{"compound": "amorphous Si3N4 with 4.3 NH2 and 4.3 NH per nm²", "system": "reaction N-[C2H6ClSi]* + HfCl4 → N-HfCl3* + [C2H6ClSi]Cl at a full inhibitor layer of dichlorodimethylsilane (bound by SiMe2Cl2 + H* → SiC2H6Cl* + HCl; 2.6 per nm²), 1.16 nm² cell", "method": "r2SCAN+rVV10", "remark": "not checked against measurements; a higher saddle may lie on the way; its edge-sharing tetrahedra may be unusually reactive; one patch of a glass that a learned potential made; the slab has a lower form", "ΔE‡ relative to the separated reactants [eV]": 2.47, "activation barrier relative to the adsorbed state [eV]": 3.16}
{"compound": "amorphous SiO2 of ordinary density, built by bond switching", "system": "reaction Si-O + H2O → Si-OH + H-O of one molecule with one Si-O bond, at one 1.62 Å bond picked as typical, with the attacked Si bonded to 4 O, and the leaving O to 2 Si at an angle of 157° to the bond", "method": "r2SCAN+rVV10", "remark": "barely checked against measurements; the glass is a bond-switching model; probably about 0.2 eV too low, to judge by coupled cluster on molecules", "transition-state energy relative to the gas-phase molecule and pristine glass [eV]": 1.57, "activation energy relative to the molecule's lowest-energy state next to the bond [eV]": 1.99}
{"compound": "hydroxylated wurtzite ZnO(0001), with 5.6 bridging OH per nm²", "system": "reaction O-H* + Hf(NMe2)4 → O-Hf(NMe2)3* + HNMe2 (Hf(NMe2)4 = tetrakis(dimethylamido)hafnium), 1.08 nm² cell", "method": "rev-vdW-DF2//r2SCAN+rVV10", "remark": "r2SCAN+rVV10 missed its lab check on barriers; crowded by its periodic images; the polar slab has an unscreened field", "ΔE‡ relative to the separated reactants [eV]": -2.50}
{"compound": "clean W(110)", "system": "reaction AlEt3 → C6H14Al* + H* (by C-H scission; AlEt3 = triethylaluminium), in-plane cell area 1.13 nm²", "method": "r2SCAN+rVV10", "remark": "this method missed its lab check on barriers; a lower path may exist", "ΔE‡ relative to the separated reactants [eV]": -2.38}
{"compound": "amorphous Al2O3 with 7.2 OH/nm²", "system": "reaction Hf(NO3)4 → Hf(NO3)3* + NO3*, in-plane cell area 1.11 nm²", "method": "optB88-vdW//r2SCAN+rVV10", "remark": "r2SCAN+rVV10 missed its lab check on barriers; a lower path may exist; one patch of a glass that a learned potential made; other bonds change too; the slab has a lower form", "ΔE‡ relative to the separated reactants [eV]": -0.55}
{"compound": "clean Ru(0001)", "system": "reaction Hf(NMe2)4 → Hf(NMe2)3* + NMe2* (Hf(NMe2)4 = tetrakis(dimethylamido)hafnium) at a full inhibitor layer of methoxytrimethylsilane (bound by SiMe3(OMe) → SiC4H11O* + ½ H2; 2.5 per nm²), less one molecule per cell,, in-plane cell area 1.57 nm²", "method": "rev-vdW-DF2//r2SCAN+rVV10", "remark": "not checked against measurements; from a constrained structure, not a true saddle", "ΔE‡ relative to the separated reactants [eV]": -0.59, "activation barrier relative to the adsorbed state [eV]": 0.34, "shift of the transition-state energy by the inhibitor, inhibited less uninhibited surface, each at its best site [eV]": 1.97}
{"compound": "clean Mo(110)", "system": "reaction Mo(PhEt)2 → C16H19Mo* + H* (by C-H scission; Mo(PhEt)2 = bis(ethylbenzene)molybdenum) at a full inhibitor layer of butylphosphonic acid (bound by BuPO3H2 → PC4H10O3* + ½ H2; 5.9 per nm²), in-plane cell area 1.54 nm²", "method": "r2SCAN+rVV10", "remark": "not checked against measurements; from a constrained structure, not a true saddle; the inhibitors move aside, over an unknown barrier", "ΔE‡ relative to the separated reactants [eV]": 10.49, "activation barrier relative to the adsorbed state [eV]": 11.01, "shift of the transition-state energy by the inhibitor, inhibited less uninhibited surface, each at its best site [eV]": 14.02}
{"compound": "clean Cu(111)", "system": "reaction [CHO2]* + HfCp(NMe2)3 → NMe2* + [CHO2]Hf(C5H5)(NMe2)2* (HfCp(NMe2)3 = (cyclopentadienyl)tris(dimethylamido)hafnium) at a full inhibitor layer of HCOOH (bound by HCOOH → CHO2* + ½ H2; 6.7 per nm²), in-plane cell area 1.48 nm²", "method": "r2SCAN+rVV10", "remark": "not checked against measurements; a lower path may exist; a surface atom is drawn up, over an unknown barrier; an unconfirmed saddle", "ΔE‡ relative to the separated reactants [eV]": 0.85, "activation barrier relative to the adsorbed state [eV]": 1.80}
{"compound": "a-SiCN:H with 39 at.% H (modeled as Si36N22C28H54)", "system": "reaction Si-C + CH3OH → Si-OCH3 + H-C of one molecule with one Si-C bond, for one 1.96 Å Si–C bond selected for low transition-state energy, attacked Si coordinated by 1 N and 3 C, leaving C by 1 H and 3 Si, at 102°, 111° and 121° to the breaking bond", "method": "r2SCAN+rVV10", "remark": "barely checked against measurements; the glass is a bond-switching model; probably about 0.2 eV too low, to judge by coupled cluster on molecules", "transition-state energy relative to the gas-phase molecule and pristine glass [eV]": 0.66, "activation energy relative to the molecule's lowest-energy state next to the bond [eV]": 0.95}
{"compound": "amorphous HfO2 with 6.7 OH/nm²", "system": "reaction Hf(NMe2)4 → HfC8H24N4(H)* (in which the surface's O-H bond parts, with what it took from the surface in brackets; Hf(NMe2)4 = tetrakis(dimethylamido)hafnium) at a full inhibitor layer of CF3COOH (bound by CF3COOH + OH* → C2O2F3* + H2O; 4.2 per nm²), less one molecule per cell,, in-plane cell area 1.19 nm²", "method": "r2SCAN+rVV10", "remark": "not checked against measurements; from a constrained structure, not a true saddle; one patch of a glass that a learned potential made", "ΔE‡ relative to the separated reactants [eV]": -0.88, "activation barrier relative to the adsorbed state [eV]": 0.08, "shift of the transition-state energy by the inhibitor, inhibited less uninhibited surface, each at its best site [eV]": 1.57}